First-principles data

interstitial C in the W(100) subsurface, 1.2 × 10¹⁴ C atoms/cm², most stable position down to a depth of 2.15 Å by rev-vdW-DF2 => lowest of the three vibrational frequencies of C (host atoms fixed) 406 cm-1, median of the three carbon vibration frequencies in the rigid-lattice approximation 524 cm-1, C vib. freq. (fixed host, max. of 3 modes) 735 cm-1
single C atom inserted into amorphous WN, single supercell, most stable site, W neighbour distances 2.05, 2.07, 2.09, 2.16, 2.22 Å by DFT (r2SCAN) (remark: a most stable site has a host atom moved to another place, and a lower one may have been missed; a learned potential made the glass) => lowest of the three C vibrational frequencies with host atoms fixed 485 cm-1, C local vibrational mode (LVM) frequency (middle of three, fixed host) 718 cm-1, ω_max of the three C vibrational modes in the frozen-host approximation 747 cm-1